DFT results

## YBC (space group Cmcm)
HSE results
cell volume per atom: 13 Å³/atom